First-principles data

compound, case, functional, result, measured
double perovskite NbLa2LiO6(010) surface, thickness t = 5.8 Å, HISS, electron affinity 1.3 eV, -
Mo, -, DFT (PBEsol), B0 280 GPa, "bulk modulus 262 GPa (bcc, 298 K, from elastic constants)"